Calculated properties

Task: estimate the DFT-r2SCAN result for K2LiBO3 (C2).
Answer: incompressibility 49 GPa

Task: estimate the r2SCAN+rVV10 result for SnRbCsS3 (C2/m, No. 12).
Answer: incompressibility 18 GPa

Q: What does DFT-r2SCAN give for MgSc2N (P6_3/mmc, No. 194)?
A: The incompressibility is 79 GPa.

Task: estimate the DFT-PBEsol result for Zr3Sc (Pm-3m, No. 221).
Answer: incompressibility 86 GPa